the aqueous cleavage of the Sc-N bond of Sc(OH)2(H2O)-NHSc(OH)2(H2O) (a cluster model of ScN) by F⁻, 3 further explicit waters, etchant at 1 mol/L, a path on which the metal first binds the new group by PBE0-D3(BJ)/SMD//B3LYP-D4 (remark: this method missed its lab check; includes the metal's uptake of water; the metal may hold too few waters; forms with a further bridge, which can be much lower, were left out) → Gibbs energy of the reactant complex relative to the separated reactants (25 °C) -32.0 kJ/mol, Gibbs energy of the first transition state relative to the separated reactants (Sc-F forms, 25 °C) 5.0 kJ/mol, Gibbs energy of the product complex relative to the separated reactants (25 °C) -118.3 kJ/mol
H3PO4 attack with Si–N bond breaking at the SiF2-NH site of a SiF2NH(SiH2NH) ring cluster representing silicon nitride in aqueous medium, 3 further explicit waters, etchant at 1 mol/L, associative path by ωB97M-V/C-PCM//B3LYP-D4 (remark: this method missed its lab check) → Gibbs energy of the reactant complex relative to the separated reactants (25 °C) 27.8 kJ/mol, Gibbs energy of the first intermediate relative to the separated reactants (adduct, 25 °C) 21.7 kJ/mol, Gibbs energy of the second transition state relative to the separated reactants (2 H transfers, 25 °C) 29.3 kJ/mol, Gibbs energy of the second intermediate relative to the separated reactants (adduct, 25 °C) -56.7 kJ/mol, Gibbs energy of the third transition state relative to the separated reactants (H transfer, 25 °C) -32.6 kJ/mol, Gibbs energy of the third intermediate relative to the separated reactants (adduct, 25 °C) -31.5 kJ/mol
the aqueous cleavage of the Si-O bond of Si(OSiH3)2(O⁻)-OSiH3 (a cluster model of SiO2 in an alkali) by acid hydrolysis with H3O⁺, 3 further explicit waters, etchant at 1 mol/L, associative path by ωB97M-V/SMD//B3LYP-D4 (remark: this method missed its lab check) → Gibbs energy of the reactant complex relative to the separated reactants (25 °C) -53.4 kJ/mol, Gibbs energy of the first intermediate relative to the separated reactants (adduct, 25 °C) -16.4 kJ/mol, Gibbs energy of the second intermediate relative to the separated reactants (adduct, 25 °C) 12.7 kJ/mol, Gibbs energy of the third intermediate relative to the separated reactants (adduct, 25 °C) -0.2 kJ/mol, Gibbs energy of the fourth transition state relative to the separated reactants (Si-O breaks, 25 °C) 2.4 kJ/mol, Gibbs energy of the product complex relative to the separated reactants (25 °C) -44.8 kJ/mol
aqueous-phase reaction of OH⁻/N(CH3)4⁺ with the low-k OSG model cluster Si(OSiH3)(OH)2–CH3 that breaks the Si–C bond, 3 further explicit waters, etchant at 1 mol/L, its parts already together, associative path by LC-ωPBE-D3(BJ)/SMD//B3LYP-D4 (remark: this method missed its lab check) → Gibbs energy of the reactant complex relative to the separated reactants (25 °C) -9.2 kJ/mol, Gibbs energy of the first transition state relative to the separated reactants (Si-O forms, 25 °C) 46.6 kJ/mol, Gibbs energy of the intermediate relative to the separated reactants (adduct, 25 °C) 30.1 kJ/mol, Gibbs energy of the second transition state relative to the separated reactants (Si-C breaks and H transfer, 25 °C) 133.0 kJ/mol, Gibbs energy of the product complex relative to the separated reactants (25 °C) -106.2 kJ/mol
H2PO4⁻ attack on the Si-O bond of Si(OH)2-O in the Si(OH)2O(SiH2O)4 ring, a cluster model of SiO2, in water, 3 further explicit waters, etchant at 1 mol/L, associative path by LC-ωPBE-D3(BJ)/SMD//B3LYP-D4 (remark: this method missed its lab check) → Gibbs energy of the reactant complex relative to the separated reactants (25 °C) 6.5 kJ/mol, Gibbs energy of the first transition state relative to the separated reactants (Si-O forms, 25 °C) 32.4 kJ/mol, Gibbs energy of the intermediate relative to the separated reactants (adduct, 25 °C) 21.8 kJ/mol, Gibbs energy of the second transition state relative to the separated reactants (Si-O breaks and H transfer, 25 °C) 44.0 kJ/mol, Gibbs energy of the product complex relative to the separated reactants (25 °C) -0.1 kJ/mol
Si-N bond scission by aqueous HF in SiF3-NHSiH3 (a model cluster for Si3N4), 2 further explicit waters, etchant at 1 mol/L, associative path by LC-ωPBE-D3(BJ)/SMD//B3LYP-D4 (remark: this method missed its lab check) → Gibbs energy of the reactant complex relative to the separated reactants (25 °C) 31.4 kJ/mol, Gibbs energy of the first transition state relative to the separated reactants (Si-F forms and H transfer, 25 °C) 34.6 kJ/mol, Gibbs energy of the first intermediate relative to the separated reactants (adduct, 25 °C) 15.2 kJ/mol, Gibbs energy of the second intermediate relative to the separated reactants (adduct, 25 °C) -21.3 kJ/mol, Gibbs energy of the third transition state relative to the separated reactants (Si-O forms, 25 °C) -10.4 kJ/mol, Gibbs energy of the third intermediate relative to the separated reactants (adduct, 25 °C) -50.0 kJ/mol
the aqueous oxidation of the Si-H bond of SiH2(SiH3)-H (a cluster model of silicon) by H2O2 with NH3, 3 further explicit waters, etchant at 1 mol/L, its parts already together, multistep oxidation by PBE0-D3(BJ)/SMD//B3LYP-D4 (remark: this method missed its lab check) → Gibbs energy of the reactant complex relative to the separated reactants (25 °C) 27.2 kJ/mol, Gibbs energy of the first transition state relative to the separated reactants (Si-O forms, 25 °C) 64.5 kJ/mol, Gibbs energy of the intermediate relative to the separated reactants (adduct, 25 °C) 58.7 kJ/mol, Gibbs energy of the second transition state relative to the separated reactants (H-O forms, Si-H breaks and O-O breaks, 25 °C) 96.3 kJ/mol, Gibbs energy of the product complex relative to the separated reactants (25 °C) -390.5 kJ/mol
silicon nitride wet-etch step in which water, aided by NH3, cleaves the Si-N bond of the model cluster Si(NH2)F2-NHSiH3 in aqueous solution, 3 further explicit waters, etchant at 1 mol/L, associative path by ωB97M-V/C-PCM//B3LYP-D4 (remark: this method missed its lab check) → Gibbs energy of the reactant complex relative to the separated reactants (25 °C) 32.7 kJ/mol, Gibbs energy of the first transition state relative to the separated reactants (Si-O forms and H transfer, 25 °C) 49.3 kJ/mol, Gibbs energy of the first intermediate relative to the separated reactants (adduct, 25 °C) -5.0 kJ/mol, Gibbs energy of the second transition state relative to the separated reactants (H transfer, 25 °C) 0.8 kJ/mol, Gibbs energy of the second intermediate relative to the separated reactants (adduct, 25 °C) -23.8 kJ/mol, Gibbs energy of the third transition state relative to the separated reactants (Si-O forms, 25 °C) 18.0 kJ/mol
Si–Ge bond-breaking reaction in the etching of SiGe by aqueous HF2⁻ with NH4⁺, modeled by the SiH(GeH3)2-GeH3 cluster, 3 further explicit waters, etchant at 1 mol/L, its parts already together, associative path by PBE0-D3(BJ)/SMD//B3LYP-D4 (remark: this method missed its lab check) → Gibbs energy of the reactant complex relative to the separated reactants (25 °C) 24.1 kJ/mol, Gibbs energy of the first transition state relative to the separated reactants (Si-F forms and 2 H transfers, 25 °C) 76.1 kJ/mol, Gibbs energy of the first intermediate relative to the separated reactants (adduct, 25 °C) 67.9 kJ/mol, Gibbs energy of the second intermediate relative to the separated reactants (with the bond broken and a new group on the center, 25 °C) 100.7 kJ/mol, Gibbs energy of the third transition state relative to the separated reactants (H transfer, 25 °C) 104.3 kJ/mol, Gibbs energy of the product complex relative to the separated reactants (25 °C) -8.4 kJ/mol
aqueous cleavage of the Si-O bond of Si-OH at a corner of the cage Si4O6, whose other corners bear H (a cluster model of SiO2) by water (helped by H3PO4), 3 further explicit waters, etchant at 1 mol/L, associative path by LC-ωPBE-D3(BJ)/SMD//B3LYP-D4 (remark: this method missed its lab check) → Gibbs energy of the reactant complex relative to the separated reactants (25 °C) 10.7 kJ/mol, Gibbs energy of the first transition state relative to the separated reactants (Si-O forms, 25 °C) 49.0 kJ/mol, Gibbs energy of the first intermediate relative to the separated reactants (adduct, 25 °C) 31.5 kJ/mol, Gibbs energy of the third intermediate relative to the separated reactants (adduct, 25 °C) 33.0 kJ/mol, Gibbs energy of the fourth transition state relative to the separated reactants (Si-O breaks, 25 °C) 50.0 kJ/mol, Gibbs energy of the product complex relative to the separated reactants (25 °C) 14.0 kJ/mol